formula  symmetry  system  theory  difference in total cell magnetic moment (with minus without one interstitial H atom) [Bohr magnetons]
MgZn2-type BaMg2  -  point defect H(i)  revTPSS  0.00
Cu4AgZn5  P4/mmm  point defect H(i)  r²SCAN  0.00